Computed values

With r2SCAN, we obtain for Rb2KNbOF5 [I4mm, tetragonal] a main component V_zz of the EFG tensor at O of -5.20 ×10²¹ V/m², an asymmetry parameter η of the O EFG tensor of 0.00, a magnitude of C_Q(O) of 3.22 MHz and a highest O NQR frequency of 0.965 MHz.